At the r2SCAN+rVV10 level, Mn 6-atom cluster supported on TiN(111) with a complete F layer occupying the next layer of N sites (most stable flat-lying geometry) (remark: an idealized termination) shows a minimum Mn-Mn interatomic distance in the cluster of 2.71 Å, a minimum distance to surface F atoms of 2.24 Å, a Bader charge transfer from the cluster to the support (positive when the cluster loses electrons) of 1.47 e, a Σm_Hirshfeld over the cluster atoms (spin only) of 0.5 μB and an adhesion energy relative to the free cluster frozen in its supported geometry (positive = bound) of 1.98 eV. According to r2SCAN+rVV10, Mn2 cluster on Ag(111) (energetically preferred 3D or upright adsorption geometry) has a minimum Mn-Mn interatomic distance in the cluster of 2.63 Å, a minimum distance to surface Ag atoms of 2.66 Å, a Bader charge transfer from the cluster to the support (positive when the cluster loses electrons) of 0.68 e, a Σm_Hirshfeld over the cluster atoms (spin only) of 0.1 μB and an adhesion energy relative to the free cluster frozen in its supported geometry (positive = bound) of 2.27 eV.